Calculated properties

formula	space group	functional	total magnetic moment per atom [μB per atom]
FrCuPuS3	Cmcm	r2SCAN+rVV10	0.67
Ra2EuBiO6	C2/m	r2SCAN	0.00
AmSe2Br2	C2/m	r2SCAN+rVV10	1.26
La6PdAg2	Amm2	r2SCAN	0.16
VCoNi2	I-4m2	r2SCAN	0.18
LaYCo17	R3m	r2SCAN	1.50
UB12H12	P31c	r2SCAN	0.00
Cu3TiO4	P2/m	r2SCAN+U	0.00
PaZrCo2	Amm2	r2SCAN	0.00
BiCuNiO4	Imma	r2SCAN+U	0.00
K2NpPuBr8	P-1	r2SCAN+rVV10	0.75
Fr3WH7	Fmm2	r2SCAN	0.00
RhTi3Te6	R-3	r2SCAN	0.00
HfTi2InN	P4/mmm	r2SCAN	0.00
LiMn3Cl8	C2/m	r2SCAN+U+rVV10	1.17
CoIrZn	I4mm	r2SCAN	0.80
ZrNiRhIr	Pmmm	r2SCAN	0.14
Na3GdI6	C2	r2SCAN+rVV10	0.70
K2Na4Fe2O5	P42/mnm	r2SCAN+U	0.00
iron(II) aluminate (FeAl2O4)	I41/amd	r2SCAN+U	0.00
Mn(SeO4)2	C2/m	r2SCAN+rVV10	0.00
Na3MoH8	I-42m	r2SCAN	0.00
Fe4GaAl5	Pmmm	r2SCAN	0.00
BaYNiTe3	C2/m	r2SCAN+rVV10	0.00